r2SCAN meta-GGA gives Ca2PdCuP2 (No. 38) a lattice parameter a of 8.189 Å, a unit-cell edge length b of 4.043 Å, a lattice parameter c of 6.974 Å, a density ρ of 4.489 g/cc, an avg. NN distance rNN of 2.583 Å and an avg. distance from Cu to its 3 NNs of 2.329 Å.

r2SCAN meta-GGA predicts that a substitutional As impurity at the Ge site in YRu2Ge2 (No. 139) (1 out of 10) has a lattice parameter a of 4.234 Å, a lattice parameter c of 9.826 Å, a doped-site bond distance d_avg, averaged over the 5 nearest neighbours of 2.437 Å and an atomic volume change ΔΩ/Ω0 of -0.134 %.

r2SCAN meta-GGA predicts that GeSi7 (No. 31) has a lattice parameter a of 3.868 Å, a unit-cell edge length b of 15.46 Å and a lattice parameter c of 5.459 Å.

r2SCAN meta-GGA predicts that Cu2InAlTe4 (I-42m) has a lattice parameter a of 6.132 Å, a lattice parameter c of 12.26 Å, a density ρ of 5.616 g/cc, an avg. NN distance rNN of 2.620 Å and an avg. distance from Cu to its 4 NNs of 2.582 Å.

r2SCAN meta-GGA gives a substitutional B impurity at the In site (site 2 of 2) in In2GaAl3As6 (No. 156) (1 out of 8) a lattice parameter a of 4.076 Å, a lattice parameter c of 19.94 Å, a doped-site bond distance d_avg, averaged over the 4 nearest neighbours of 2.172 Å and an atomic volume change ΔΩ/Ω0 of -2.913 %.

r2SCAN meta-GGA predicts that GaAl4P2Sb3 (No. 44) has a lattice parameter a of 4.158 Å, a unit-cell edge length b of 20.80 Å and a lattice parameter c of 5.880 Å.

DFT (PBEsol) gives a substitutional Rh impurity at the Hf site in rock-salt hafnium(III) nitride (No. 225) (1 out of 16) a lattice parameter a of 4.503 Å, a doped-site bond distance d_avg, averaged over the 6 nearest neighbours of 2.329 Å and an atomic volume change ΔΩ/Ω0 of 0.115 %.

r2SCAN meta-GGA gives Y4CSb2 (No. 69) a lattice parameter a of 6.765 Å, a unit-cell edge length b of 6.766 Å, a lattice parameter c of 15.73 Å, a density ρ of 5.638 g/cc, an avg. NN distance rNN of 2.634 Å and an avg. distance from Sb to its 9 NNs of 3.311 Å.